DFT results

r²SCAN predicts that the (101̄1) surface plane of AlB2-type gadolinium disilicide has a meta-GGA (r2SCAN) adsorption energy for *H of 0.02 eV.
r2SCAN+rVV10 predicts that Cu16Cd7NiSn8Te16S16 (space group Fmm2) has a volume of 24.8 A^3/atom.